DFT results

crystal & symmetry & system & method & remark & result & observed \\
\hline
L12 NbRu$_3$ & - & - & r2SCAN meta-GGA & - & minimum niobium–ruthenium bond distance d$_{min}$ 2.74 Å & - \\
rhombohedral antimony & - & - & r2SCAN+rVV10 & - & mean linear CTE at 300 K 12.0 ppm/°C; fully quasi-harmonic thermal expansion coefficient at 300 K 13.3 ppm/°C; electronic contribution to the CTE -0.2 ppm/°C; average Gruneisen parameter at 300 K 0.94; thermal pressure coefficient at 300 K 1.2 MPa/K; relative volume increase due to zero-point motion 0.20 % of volume & linear thermal expansion coefficient = 10.8 10⁻⁶/K (mean, mostly over 0-100 C), Grüneisen parameter = 0.92 (expansion) \\
tetragonal CdBeSe$_2$ & I$\bar{4}$2d & n-type carriers & r2SCAN+SOC & - & thermoelectric power (TEP) at 900 K with doping of 1e+18 per cubic centimetre -429 uV/K; thermoelectric power (TEP) at 900 K with doping of 1e+19 per cubic centimetre -238 uV/K; thermoelectric power (TEP) at 900 K with doping of 1e+20 per cubic centimetre -90 uV/K & - \\
monoclinic cadmium hydroxide & - & holes & HSE06+SOC & - & thermoelectric power (TEP) at 300 K with doping of 1e+18 per cubic centimetre 766 uV/K; thermoelectric power (TEP) at 300 K with doping of 1e+19 per cubic centimetre 568 uV/K; thermoelectric power (TEP) at 300 K with doping of 1e+20 per cubic centimetre 372 uV/K; thermoelectric power (TEP) at 300 K with doping of 1e+21 per cubic centimetre 190 uV/K & - \\
AsSeS & P21 & - & r2SCAN+SOC & The undoped crystal's own electrons and holes change the coefficient by 10 μV/K or more up to 10¹⁸ per cm³ at 900 K, and the second set's often at heavier doping and lower temperature too. Those values hang on the gap, and on giving electrons and holes the same relaxation time. r2SCAN usually makes a gap too narrow. HSE06 gives these bands a gap of 1.90 eV & thermopower S (undoped, T = 900 K) 18 uV/K & - \\
orthorhombic KPrF$_4$ & Pnma & - & r2SCAN meta-GGA & - & enthalpy of formation -3.98 eV per atom & - \\
orthorhombic Sr(BH$_4$)$_2$ (strontium borohydride) & Pbcn & n-type carriers & HSE06+SOC & - & thermoelectric power (TEP) at 300 K with doping of 1e+18 per cubic centimetre -561 uV/K; thermoelectric power (TEP) at 300 K with doping of 1e+19 per cubic centimetre -364 uV/K; thermoelectric power (TEP) at 300 K with doping of 1e+20 per cubic centimetre -181 uV/K; thermoelectric power (TEP) at 300 K with doping of 1e+21 per cubic centimetre -67 uV/K & - \\
galena (lead sulfide) & - & n-type carriers & r2SCAN+SOC & The undoped crystal's own electrons and holes change the coefficient by 10 μV/K or more up to 10¹⁸ per cm³ at 300 K, up to 10¹⁹ at 600 K and up to 10¹⁹ at 900 K, and the second set's often at heavier doping and lower temperature too. Those values hang on the gap, and on giving electrons and holes the same relaxation time. r2SCAN usually makes a gap too narrow. HSE06 gives these bands a gap of 0.29 eV & (S²σ/τ)_max at T = 300 K 5.1 ×10¹⁰ W/(m K² s); (S²σ/τ)_max at T = 600 K 21 ×10¹⁰ W/(m K² s); (S²σ/τ)_max at T = 900 K 46 ×10¹⁰ W/(m K² s) & - \\